Simulation summary

We ran hybrid DFT (HSE06) on Zn<sub>2</sub>GeO<sub>4</sub> (zinc germanate) (#74) and found that its lattice contribution to the a-axis thermal conductivity at 300 K (HSE06 + BTE) is 11.33 W/(m·K), its HSE06 phonon thermal conductivity in the b direction at 300 K from Boltzmann transport theory is 13.91 W/(m·K), its κ<sub>L</sub>,c (300 K, BTE, HSE06) is 11.49 W/(m·K), its thermal-conductivity-weighted median phonon mean free path at 300 K from HSE06 BTE calculations is 81.0 nm, its HSE06-BTE average κ<sub>lat</sub> at 300 K with no isotope scattering is 12.50 W/(m·K) and its relative contribution of four-phonon processes to the scattering of heat-carrying modes at 300 K, from the Boltzmann transport equation with HSE06 is 6.0 %.
When Ba<sub>3</sub>Pb<sub>2</sub>(BO<sub>3</sub>)<sub>3</sub>Cl (#20) is calculated with hybrid DFT (HSE06), the calculated VBM–CBM gap is 4.41 eV.
We ran DFT (r2SCAN) on zincblende gallium nitride and found that its net spin moment is 0.00 μB/atom.
When Sc2Si (Pnma) is calculated with PBEsol, Reuss's bound at 300 K, the Reuss lower bound on the bulk modulus at T = 300 K from GGA-PBEsol is 79.0 GPa.
We ran hybrid DFT (HSE06) on ZnBeTe<sub>2</sub> (#115) and found that its ΔE<sub>f</sub> is -0.53 eV atom⁻¹.
When ZrNF (zirconium nitride fluoride) (#14) is calculated with DD-r2SCANH with spin-orbit coupling, the DD-r²SCANH E<sub>g</sub>(min. direct) − E<sub>g</sub>(fundamental) is 0.46 eV.
When Zn<sub>3</sub>Mn<sub>9</sub>O<sub>16</sub> (#115) is calculated with r2SCAN, with HSE06's ε∞, the largest squared coupling factor of the longitudinal thickness mode is 0.0 %, the piezoelectric voltage coefficient g<sub>33</sub> along the direction of its maximum is 4.7 mV m/N, the maximum energy harvesting figure of merit e<sub>31</sub>,f²/ε is 0.0 GPa and the highest piezoelectric coupling k² for thickness-shear vibration is 0.1 %.
We ran DFT (r2SCAN) on Ba2CaGe2N2 (P21/m) and found that its twice the first moment of the Eliashberg function α²F(ω) in r2SCAN is 200 meV² and its Allen-Dynes logarithmic average frequency ω<sub>ln</sub> calculated with the r2SCAN functional is 17.6 meV.
When Ni<sub>5</sub>BeB<sub>2</sub> (#140) is calculated with DFT (r2SCAN), the lowest principal value of ρ<sub>e</sub>-ph at 300 K from r2SCAN with any correction for spin-orbit interaction is 23.62 uOhm cm.
We ran DFT (r2SCAN) on Hf4MoN4 (I4/m) and found that its bulk elastic modulus is 257 GPa.
We ran strained cells' stresses (r2SCAN+rVV10) on Cu<sub>2</sub>CdSiSe<sub>4</sub> (#31) and found that its longitudinal modulus used as AMSET input is 106 GPa.
We ran hybrid DFT (HSE06) on PrScS3 (Pnma) (remark: 4f levels left out) and found that its calculated VBM–CBM gap is 2.85 eV.